DFT results

Hf(OiPr)4 adsorbed on Ru(0001), with a quarter layer of O in hcp hollows (2×2), 0.57 intact molecules per nm² by r²SCAN+rVV10 → shortest bond length between an Hf atom of the adsorbate and an Ru atom of the surface 2.78 Å, shortest bond length between an Hf atom of the adsorbate and an O atom of the surface 2.23 Å, shortest bond length between an O atom of the adsorbate and an Ru atom of the surface 2.16 Å, shortest bond length between an H atom of the adsorbate and an Ru atom of the surface 2.05 Å, largest change in Hf-O bond length on adsorption 0.257 Å, largest change in C-O bond length on adsorption 0.045 Å